reaction HCl* → Cl* + H* on Si-terminated tetragonal MoSi2(112) precovered with 3.2 Cl per nm², 1.24 nm² cell by rev-vdW-DF2 → Cl-H distance in the transition state (breaking bond) 1.48 Å, magnitude of the transition state's imaginary frequency (rigid slab) 723 cm-1, net Bader charge on the adsorbate in the transition state -0.19 e, zero-point correction to the forward barrier -0.11 eV
HCl* → Cl* + H* on Al/Ni-terminated NiAl(110) by rev-vdW-DF2 → Cl-H distance in the transition state (breaking bond) 1.49 Å, magnitude of the transition state's imaginary frequency (rigid slab) 413 cm-1, net Bader charge on the adsorbate in the transition state -0.33 e, zero-point correction to the forward barrier -0.09 eV